DFT results

hexagonal W2Mn3Si (P6_3/mmc, No. 194) by r²SCAN => density 12.23 g/cm³, cohesive energy 5.19 eV/atom, states at Fermi level 0.45 per eV per atom
cubic BAs (F-43m) by AFQMC on cohesion (with the RPA's size correction) => cohesive energy by AFQMC 4.63 eV per atom, share of the cohesive energy that comes from correlation 40 %
monoclinic HgZn2Te3 (Cc, No. 9) by r2SCAN+rVV10 => volume 30.2 Å³ per atom
monoclinic Tl4Ni7(PO4)6 (Cm, No. 8) by r2SCAN+U+rVV10 => computed least direct gap 3.44 eV
rhombohedral ferric fluoride, transition: Néel by HSE06 fit to orders => mean-field Néel temperature by the fit to orders in HSE06 497 K, Curie-Weiss temperature by the fit to orders in HSE06 -523 K, magnon bandwidth by the fit to orders in HSE06 51 meV, magnon speed by the fit to orders in HSE06 17.1 km/s; vs expt.: Curie-Weiss temperature = -610 K (rhombohedral, single crystal)
hexagonal Sc3Si5 (P-62m, No. 189) by r2SCAN+rVV10 => density 3.44 g/cm³, cohesive energy 5.24 eV/atom, states at Fermi level 0.401 per eV per atom
Ruddlesden-Popper Sr2ZrO4 by r²SCAN => formation energy -3.38 eV per atom
monoclinic Sb2OSe2 (C2/m, No. 12) by derived from diffusion Monte Carlo on cohesion (with LDA's fixed nodes) and from the RPA on formation and cohesion (on r2SCAN's orbitals) => shortfall of the RPA's cohesive energy 0.08 eV per atom
orthorhombic BaCdS2 (Pnma, No. 62), (100)-oriented surface by r2SCAN+rVV10 => surface energy 0.75 J/m²
orthorhombic Cs2CoPd2S4 (Fmmm, No. 69) by HSE => volume 26.9 Å³ per atom
ErFeIr (Imma) by r²SCAN => bulk modulus 158 GPa
rhombohedral SnGe3Te4 (R3m, No. 160) by r2SCAN+rVV10 => magnetic moment 0.00 μB per atom
tetragonal CuAu2NbTe4 (P-42m, No. 111) by an optimally tuned hybrid with spin-orbit coupling => computed band gap 1.28 eV
orthorhombic SrAl2SiO3N2 (P2_12_12_1, No. 19) by G₀W₀@r2SCAN => computed excess of the least direct gap over the band gap by G0W0, before the exciton 0.00 eV
calcite-type scandium orthoborate (R-3c, No. 167) by r²SCAN => density 3.44 g/cm³, energy above competing phases -24 meV/atom, cohesive energy 7.00 eV/atom; vs expt.: density = 3.45 g/cm³ (calcite type)
rhombohedral SrAl2Sb2O7 (R-3, No. 148), (0001)-oriented surface by r²SCAN => ionization energy 5.14 eV
triclinic SrAlSi5O2N7 (P1, No. 1), (001)-oriented surface by r²SCAN => surface energy 1.80 J/m²
monoclinic YScSi2O7 (C2, No. 5) by r²SCAN => bulk modulus 155 GPa
hexagonal YNi3ZnB (P6/mmm, No. 191), (10-11)-oriented surface, spin polarisation off by r²SCAN => work function 3.77 eV
monoclinic Fe5Co4Ge (C2/m, No. 12), (010)-oriented surface by r²SCAN => work function 4.80 eV
K4NaCl5 (R-3m) by r2SCAN+rVV10 => bulk modulus 22 GPa
SrPd2Sb2 (P4/nmm), (100) surface by r²SCAN => work function 4.06 eV
LiMnO4·3H2O (P63mc) by r²SCAN => magnetic moment 0.00 μB per atom
ErPbH (P4/nmm), (110) surface by r2SCAN+rVV10 => work function 3.91 eV